gas-phase reaction YCp2(SMe) → YCp2 + SMe | PBE0-D3(BJ) | Y-L bond length in the reactant (L = leaving ligand, bound through S): 2.574 Å | total bond order to the leaving ligand (Wiberg-Mayer analysis): 0.95 | reciprocal of the compliance constant of the bond that breaks: 139 N/m | sum of Bader atomic charges over the leaving ligand in the reactant: -0.69 e | non-ZPE-corrected dissociation energy to fragments in their unrelaxed geometries: 387 kJ/mol